{"compound": "CsRbPbS3", "space_group": "P-1", "method": "r²SCAN", "formation energy [eV/atom]": -0.92}
{"compound": "sillenite ZnBi12O20", "method": "r2SCAN+rVV10", "remark": "the magnetic order is undecided", "net magnetic moment [μB/atom]": 0.03}
{"compound": "InSbTe2", "space_group": "R-3m", "method": "r2SCAN+rVV10", "formation energy [eV/atom]": -0.20}
{"compound": "Zr4AgSr23O32", "space_group": "Cmmm, orthorhombic", "method": "PBE0", "remark": "the magnetic order is undecided", "largest atomic moment [μB]": 0.36, "magnetisation [T]": 0.01}